Computed values

PET-OMat-S+D3(BJ) (machine-learned potential) run on Cs2PbSnCl6 (P4/m) finished: heat of formation = -1.8 eV/atom